Calculated properties

Task: estimate the LAK with a full core hole on r2SCAN geometries result for an O atom (of a hydroxyl; neighbours Ga at 1.86 Å (which has 5 O), In at 2.26 Å (6 O); H at 0.982 Å; 0.98 Å from the defect) at interstitial H (charge +1; as a hydroxyl; nearest metals Ga at 2.3 Å, Ga at 2.5 Å, Ga at 2.7 Å, In at 2.9 Å and In at 3.1 Å) in amorphous In-Ga-O with In:Ga = 1:5 (remark: such values missed their lab check; a learned potential made the glass).
Answer: shift of the onset of the O K-edge absorption (relative to the same atom without the defect) 1.22 eV and shift of the centroid of the O K-edge absorption (relative to the same atom without the defect) 1.02 eV

Q: What does r2SCAN with half a core hole give for an O atom (neighbours Zn at 1.87 Å (which has 4 O), Ga at 1.87 Å (3 O), Zn at 1.91 Å (4 O); 2.42 Å from the defect) at an O vacancy (charge 0; the missing O was bonded to 1 Ga and 3 Zn; nearest metals Ga at 1.5 Å, Zn at 1.6 Å, Zn at 2.7 Å, Zn at 2.8 Å and Zn at 3.1 Å) in amorphous Ga-Zn oxide (Ga:Zn = 1:5) (remark: such values missed their lab check; a learned potential made the glass)?
A: The shift of the onset of the O K-edge absorption (relative to the same atom without the defect) is -0.57 eV and the shift of the centroid of the O K-edge absorption (relative to the same atom without the defect) is 0.20 eV.